Simulation summary

[r2SCAN+rVV10] SiCl4 adsorbed on amorphous SiO2 with 4.1 OH per nm², coverage 0.69 per nm², intact (remark: one small patch, and a learned potential made the glass; the surface is metastable, as it has a lower form): length of the shortest O-H···Cl H-bond, measured from the surface H atom to the acceptor = 2.49 Å, largest Si-Cl bond length change, adsorbed minus free molecule = 0.021 Å